DFT results

When Ba2CaCr2O6 [I4/mmm] is calculated with r2SCAN+U (remark: without LO-TO splitting), the top optical phonon is 615 cm⁻¹. When MgZnO2 [I-42d] (temperature: 300 K) is calculated with r2SCAN meta-GGA, the median free path (heat carriers) is 130 nm, the median speed (heat carriers) is 3.8 km/s and the median lifetime (heat carriers) is 30 ps. When Ag3VSe4 [P-43m] is calculated with r2SCAN and r2SCAN+rVV10 (remark: signs depend on the cell's orientation), the electrons' part of the Pockels coefficient (r41) is -0.38 pm/V. When brucite Mg(OH)2 is calculated with r2SCAN+rVV10, the energy of formation is -1.91 eV per atom. When it is measured, the formation enthalpy is -924.66 kJ/mol (298 K). We ran r2SCAN meta-GGA on Ba2Zn2P2O [C2/m] and found that its electronic permittivity is 7.70, its ionic permittivity is 13.9, its refractive index is 2.77, its birefringence is 0.282, its reflectance below the gap is 0.221 and its electronic polarisability is 24.8 Å³ per formula unit. When Pt2In3 [P-3m1] is calculated with r2SCAN meta-GGA, the phonon energy below which half of the resistivity at 77 K lies is 8.4 meV. We ran r2SCAN meta-GGA on Rb4AuICl2 [P2/m] and found that its mean electronic permittivity is 2.70, its mean static permittivity is 5.1, its mean polar phonon is 16 meV and its mean phonon is 9 meV. When holes in BOS [P1] is calculated with r2SCAN+SOC (remark: The undoped crystal's own electrons and holes change the coefficient by 10 μV/K or more up to 10¹⁸ per cm³ at 900 K, and the second set's often at heavier doping and lower temperature too. Those values hang on the gap, and on giving electrons and holes the same relaxation time. r2SCAN usually makes a gap too narrow. HSE06 gives these bands a gap of 2.17 eV), the highest power factor over relaxation time (300 K) is 4.5 ×10¹⁰ W/(m K² s), the highest power factor over relaxation time (600 K) is 13 ×10¹⁰ W/(m K² s) and the highest power factor over relaxation time (900 K) is 23 ×10¹⁰ W/(m K² s). We ran HSE06+SOC on holes in SrCaZnSbAs [Cmc2_1] and found that its Seebeck coefficient at 900 K (doping 1e+18 per cm³) is 485 μV/K, its Seebeck coefficient at 900 K (doping 1e+19 per cm³) is 334 μV/K and its Seebeck coefficient at 900 K (doping 1e+20 per cm³) is 168 μV/K. We ran r2SCAN meta-GGA on BiPdSbO6 [P312] (remark: signs depend on the cell's orientation) and found that its Pockels coefficient (r22) is -3.18 pm/V and its Pockels coefficient (r41) is 2.97 pm/V. We ran r2SCAN+rVV10 on InSiSe3 [P-31m] (temperature: 300 K) and found that its cubic forces at classical thermal displacements percent of harmonic is 17, its four phonon percent of heat carrying phonons scattering is 5 and its tunnelling percent of conductivity is 4. We ran r2SCAN meta-GGA on LaAu2(SO4)4 [C2/m] and found that its energy above hull is 3 meV/atom, its cohesive energy is 4.41 eV/atom, its density is 4.46 g/cm³ and its formation energy with spin-orbit coupling is -1.458 eV/atom. When holes in ZnTa2O6 [C2/m] is calculated with r2SCAN+SOC, the Seebeck coefficient at 600 K (doping 1e+18 per cm³) is 765 μV/K, the Seebeck coefficient at 600 K (doping 1e+19 per cm³) is 566 μV/K, the Seebeck coefficient at 600 K (doping 1e+20 per cm³) is 369 μV/K and the Seebeck coefficient at 600 K (doping 1e+21 per cm³) is 175 μV/K. When Rb3KTl4Cl8 [R-3m] is calculated with r2SCAN+rVV10, the isochoric specific heat at 298 K is 0.281 J/(g K). We ran PBEsol+SOC on NiAs-type NiBi and found that its plasma energy is 5.7 eV, its root mean square Fermi speed is 0.57 ×10⁶ m/s, its states of both spins at Fermi level is 0.71 per eV per atom, its electron phonon coupling lambda is 0.36, its transport electron phonon coupling is 0.36 and its phonon energy below which half of the transport coupling lies is 12 meV. When electrons in thiogallate-type CdAl2Se4 is calculated with HSE06+SOC, the Seebeck coefficient at 900 K (doping 1e+18 per cm³) is -444 μV/K, the Seebeck coefficient at 900 K (doping 1e+19 per cm³) is -252 μV/K and the Seebeck coefficient at 900 K (doping 1e+20 per cm³) is -98 μV/K. When AuAsOS [P21] is calculated with r2SCAN meta-GGA (remark: signs depend on the cell's orientation), the piezoelectric stress coefficient (e34) is -0.03 C/m² and the piezoelectric stress coefficient (e36) is 0.08 C/m². When Mg7NiSi4O16 [P-1] (at 600 K) is calculated with r2SCAN+U, the median speed (heat carriers along the best direction) is 3.4 km/s and the median lifetime (heat carriers along the best direction) is 2.5 ps. We ran r2SCAN meta-GGA on InGa3As4 [P-43m] and found that its rms displacement along one axis (Ga, 0 K) is 4.4 pm, its rms displacement along one axis (Ga, 300 K) is 9.5 pm, its rms displacement along one axis (As, 0 K) is 4.1 pm, its rms displacement along one axis (As, 300 K) is 8.8 pm, its rms displacement along one axis (In, 0 K) is 4.0 pm and its rms displacement along one axis (In, 300 K) is 9.9 pm. We ran HSE06+SOC on electrons in Cu2CdSnTe3S [Cm] and found that its Seebeck coefficient at 300 K (doping 1e+18 per cm³) is -336 μV/K, its Seebeck coefficient at 300 K (doping 1e+19 per cm³) is -155 μV/K and its Seebeck coefficient at 300 K (doping 1e+20 per cm³) is -46 μV/K. We ran r2SCAN+rVV10 on monoclinic InSe [C2/m] and found that its highest phonon frequency is 227 cm-1, its mean phonon frequency is 126 cm-1, its Debye temperature of the mean phonon frequency is 242 K, its widest phonon gap is 9 cm-1, its zero point energy is 23.5 meV/atom and its isochoric specific heat at 298 K is 0.248 J/(g K). Experimentally, InSe (hexagonal) has a Debye temperature of 190 K. When Ag4MnGe2S7 [Cc] is calculated with r2SCAN meta-GGA, the rms displacement at 298 K (Ge, a) is 0.108 Å, the rms displacement at 298 K (Ge, b) is 0.111 Å, the rms displacement at 298 K (Ge, c) is 0.112 Å, the rms displacement at 298 K (S, a) is 0.132 Å, the rms displacement at 298 K (S, b) is 0.134 Å and the rms displacement at 298 K (S, c) is 0.128 Å. We ran r2SCAN+U on triclinic NiV2O6 (temperature: 300 K) and found that its frequency below which heat is carried (50%) is 73 cm-1 and its frequency below which heat is carried (90%) is 200 cm-1. We ran r2SCAN+rVV10 and r2SCAN on Ag6TaNbS8 [P-4m2] (remark: signs depend on the cell's orientation) and found that its piezoelectric strain coefficient (d15) is -4.9 pC/N and its piezoelectric strain coefficient (d31) is -2.4 pC/N.